First-principles data

Calculations on GeSiO4 in P21/c with PBEsol yield a lattice parameter a of 5.133 angstrom, a lattice parameter b of 4.333 angstrom, a unit cell dimension c of 5.135 angstrom, a theoretical density of 5.242 g cm⁻³, an average nearest-neighbor distance ⟨dNN⟩ of 1.794 angstrom and a conventional unit-cell parameter β of 114.0 deg.

Calculations on GeO12Si4Sn in C2, monoclinic with SevenNet-l3i5 (machine-learned potential) yield an average volume per atom of 14 Å³/atom.

Calculations on the (010) surface plane of titania in Pnma, orthorhombic (5.7 Å thin film) with PBE yield an ionisation energy of 7.8 eV. When TiO2 (anatase, I41/amd) is measured, the ionisation energy is 7.3 eV (valence band maximum relative to vacuum).

Calculations on the (10-10) surface of 1T-RhTe2 in P-3m1 (16.9 Å film) with LDA yield a WF of 4.8 eV.

With LAK, we obtain for a two-dimensional structure of rhombohedral molybdenum(IV) sulfide (2L) an average electron effective mass of 0.45 m_e.

With MACE-MPA-0 (machine-learned potential), we obtain for C substituting for N in GaN in Cmc21 (under +1.5% of biaxial strain in the (11-20) plane, 1 in 16) a substitutional energy of 2.6 eV.

With PBE, we obtain for In2STe2 in Cm, monoclinic a formation energy of -0.4 eV/atom.

With LDA, we obtain for an O substitutional on N in scandium mononitride in R-3m, rhombohedral (12.5% O doping, +2% biaxial strain in the (111) plane) a calculated highest occupied to lowest unoccupied eigenvalue gap of 0.000 eV.

With PBE+D3, we obtain for the (001) surface plane of ClHg2P3 in C2/c, monoclinic (7.5 Å thin film) an ionisation energy of 5.3 eV.

With PBEsol, we obtain for neutral Si on the C site (next to 3 Nb and 1 Si) in C2NbSi in R3m, rhombohedral (28-atom supercell) a DOS near EF (about ±0.4 eV) of 0.376 states/eV per atom.

With LDA, we obtain for the (001) surface plane of rock-salt zirconium mononitride in Fm-3m, cubic (11.5 Å thin film) (remark: doubtful: it includes the strain energy of another functional's geometry) a surface energy σ of 1.8 J/m2.

With WC, we obtain for the (100) surface of VMnP in P4/nmm (8.7 Å film) (remark: doubtful) a DOS near EF (about ±0.2 eV) of 0.892 states/eV per atom, an electron spin polarization in an energy window around EF of -4.30 % and a maximum site-projected spin moment of 2.992 μB.

With r2SCAN, we obtain for F substituting for O (site 3 of 6) in CuZnO2 in P3m1 (1 in 18) a lattice parameter a of 3.206 angstrom, a unit cell dimension c of 15.80 angstrom, a mean distance between the dopant and its 4 nearest neighbours of 2.211 angstrom and a relative change in volume per atom of 1.768 %.

Calculations on Sn2Si2GeC3 in Fmm2 with MACE-MPA-0 (machine-learned potential) yield a formation energy of 0.4 eV/atom.

Calculations on the (110) surface of rock-salt YBi in Fm-3m (6.6 Å film) with PBEsol yield a surface energy σ of 1.1 J/m2.

With PBEsol, we obtain for a B substitutional on Si in Ge3Si in Pmn21, orthorhombic (substitution level 1/8) a lattice parameter a of 3.901 angstrom, a lattice parameter b of 6.477 angstrom, a unit cell dimension c of 6.765 angstrom, a mean distance between the dopant and its 4 nearest neighbours of 2.114 angstrom and a relative change in volume per atom of -2.745 %.